Simulation summary

compound, system, theory, remark, result
CF3C(O)O adsorbed on the Ru(0001) surface, -, rev-vdW-DF2, this method missed its lab check, "E_f (vs. H2O(g), CH4(g), HF(g), H2(g)) 3.28 eV"
"(0001) surface of fluorinated α-Al2O3, 15.3 F atoms/nm²", "reaction Al* + 3 F* + Ga(NMe2)3(g) → Al vacancy + AlF2(NMe2)(g) + GaF(NMe2)2(g) at a top Al atom (originally bonded to 3 O and 3 F), surface unit cell of 1.37 nm²", ωB97M-V//r2SCAN+rVV10, r2SCAN+rVV10 missed its lab check on which materials etch, "overall reaction energy, normalised to the number of atoms removed 4.84 eV"
anatase TiO2 supercell of 8 formula units with 2 Ti replaced by La and 1 O vacancy, "lowest-energy configuration found, relaxed to zero stress, space group P1, parent anatase axes with a ≤ b, single domain at 0 K and constant strain", r2SCAN+rVV10 with PBEsol's Born charges and ε∞, this method missed its lab check; the anatase cell is probably only metastable; the anatase cell is partly reconstructed, lowest principal static dielectric constant 14.4; middle principal value of the diagonalised static permittivity tensor 16.7; ε_static (largest eigenvalue) 26.0
"InGaZnO4 (amorphous, quench rate = 270 K/ps)", "O atom (bonded to 1 In, 2 Ga and 1 Zn; to 1 In and 2 Ga without the defect; 3.62 Å from the defect) at interstitial H (charge +1; as a hydroxyl; nearest metals Zn at 2.6 Å, Ga at 2.7 Å, In at 2.7 Å, Zn at 2.7 Å and Zn at 2.8 Å)", LAK on r2SCAN geometries, such values missed their lab check; a learned potential made the glass, ¹⁷O quadrupolar coupling constant C_Q -3.35 MHz
an isolated pair of neutral Os and Bi atoms, "lowest electronic state found, head-on collision, by centre-of-mass energy", scalar-relativistic ωB97M-V, "not checked against measurements; lacks spin-orbit coupling, which matters here", minimum internuclear distance at a collision energy of 1 eV 2.049 angstrom; minimum internuclear distance at a collision energy of 3 eV 1.959 angstrom; minimum internuclear distance at a collision energy of 10 eV 1.797 angstrom; minimum internuclear distance at a collision energy of 30 eV 1.588 angstrom; minimum internuclear distance at a collision energy of 100 eV 1.308 angstrom
Si dangling bond backed by two Si and one Ge near the interface of the HfO2/SiO2 stack on Si0.5Ge0.5(001) strained to Si, "0.6 Å into the Si0.5Ge0.5 from interface 4, lower (001) face of Si0.5Ge0.5 against SiO2", HSE, one site in one model; one charge is only metastable; this method failed its lab check on Si and SiC, defect transition level (+1/0) above E_V of Si0.5Ge0.5 -0.37 eV
one Cu atom on free-standing monolayer 1H-WS2 with a vacancy of one W and three of its S neighbours (cut from the upper face), -, rev-vdW-DF2 on r2SCAN+rVV10 geometries, not checked against measurements; leaving the opening costs more, "E_b(top→bottom) through the sheet, referenced to the landing site 0.03 eV; E_b(bottom→top) through the sheet, referenced to the landing site 0.00 eV"
amorphous Ga-Zn oxide (Ga:Zn = 1:1), "O atom (bonded to 2 Ga; to 2 Ga and 1 Zn without the defect; 2.91 Å from the defect) at an O vacancy (charge +2; the missing O was bonded to 2 Ga and 2 Zn; nearest metals Ga at 2.5 Å, Zn at 2.6 Å, Zn at 3.0 Å, Ga at 3.1 Å and Zn at 3.1 Å)", HSE06 on r2SCAN geometries, such values missed their lab check; a learned potential made the glass, ¹⁷O quadrupolar coupling constant C_Q -5.39 MHz
aqueous cleavage of the Si-Si bond of Si(OSiH3)2(SiH3)-SiH3 (a cluster model of silicon under its native oxide) by water, "direct reaction in pure water with 3 more waters included explicitly, no intermediate adduct", ωB97M-V/C-PCM//B3LYP-D4, this method missed its lab check, "G_rel of the reactant complex (RC) at 25 °C, with the infinitely separated reactants set to zero 35.0 kJ/mol; first-step activation free energy measured from the separated reactants (Si–O formation with Si–Si scission and H transfer, 25 °C) 101.5 kJ/mol; ΔG of the intermediate vs. separated reactants (bond broken, new group bound to the center, 25 °C) 82.6 kJ/mol; Gibbs free energy of TS2 (3 H transfers) relative to the separated reactants at 25 °C 86.8 kJ/mol; G_rel of the product complex (25 °C, reference: infinitely separated reactants) -98.3 kJ/mol"
amorphous In-Ga-O with In:Ga = 1:1, "In atom (neighbours O at 2.09, 2.18, 2.19, 2.21, 2.22 and 2.42 Å; nearest metal Ga at 3.15 Å; 4.11 Å from the defect) at an O vacancy holding one H (charge 0; as H on metal; the missing O was bonded to 2 In and 1 Ga; nearest metals Ga at 1.8 Å, In at 2.3 Å, In at 2.6 Å, In at 3.7 Å and In at 3.7 Å)", HSE06 on r2SCAN geometries, not checked against measurements; a learned potential made the glass; it may ionize in a larger cell; this method's Ga and In couplings were 30 to 70% too small in two measured radicals; the isotropic part lacks core polarization; this form is never the stable one in HSE06, Fermi contact term for ¹¹⁵In 127 MHz; principal value of A(¹¹⁵In) with the smallest magnitude 124 MHz; second-strongest principal hyperfine coupling to the indium-115 nucleus 125 MHz; largest-magnitude eigenvalue of the In-115 hyperfine matrix 131 MHz
pristine TiN(100), "reaction Hf(MeCp)2Me(OMe) → C14H19HfO* + H* (by C-H scission, with the H going to the surface's N; Hf(MeCp)2Me(OMe) = methoxo(methyl)bis(methylcyclopentadienyl)hafnium), 1.16 nm² surface unit cell", r2SCAN+rVV10, -, transition-state Bader charge of the reacting Ti atom 1.86 e; transition-state Bader charge of the reacting N atom -1.74 e; transition-state Bader charge of the reacting C atom -0.85 e; transition-state Bader charge of the reacting H atom 0.34 e
amorphous Si3N4 with surface densities of 4.3 NH2 and 4.3 NH per nm², "chlorotrimethylsilane adsorbed, 1.16 nm² surface unit cell", transition-state theory on HSE06-D3(BJ)//r2SCAN+rVV10, not checked against measurements; one patch of a glass that a learned potential made; the slab has a lower form, "Arrhenius activation energy E_a,des for desorption of the intact molecule, T = 250 °C 0.55 eV; log10 of the rate constant for non-dissociative desorption in s⁻¹ at 150 °C 9.5; log10 of the rate constant for non-dissociative desorption in s⁻¹ at 250 °C 10.8; log10 of the rate constant for non-dissociative desorption in s⁻¹ at 350 °C 11.6; log10 of the rate constant for non-dissociative desorption in s⁻¹ at 450 °C 12.2"